Computed values

| Crystal | Case | Theory | Zero-point energy [eV] | Lowest harmonic wavenumber [cm-1] | Highest harmonic wavenumber [cm-1] |
|---|---|---|---|---|---|
| gaseous WO(OH)2⁺ | doublet, cation of: dihydroxooxotungsten | ωB97X-D3(BJ) | 0.800 | 103 | 3838 |